{"compound": "K2Li2NpO4", "space_group": "C2/m", "method": "r2SCAN+U", "field gradient Vzz (K) [×10²¹ V/m²]": 1.57, "field gradient's asymmetry (K)": 0.60, "quadrupole coupling size (K) [MHz]": 2.29, "highest NQR line (K) [MHz]": 1.21, "field gradient Vzz (Li) [×10²¹ V/m²]": 0.096, "field gradient's asymmetry (Li)": 0.06}
{"compound": "Sr2MgNi4Ge3", "space_group": "P-4m2", "method": "r2SCAN", "field gradient Vzz (Sr) [×10²¹ V/m²]": 2.13, "field gradient's asymmetry (Sr)": 0.53, "quadrupole coupling size (Sr) [MHz]": 15.7, "highest NQR line (Sr) [MHz]": 2.55, "field gradient Vzz (Mg) [×10²¹ V/m²]": 0.74, "field gradient's asymmetry (Mg)": 0.00}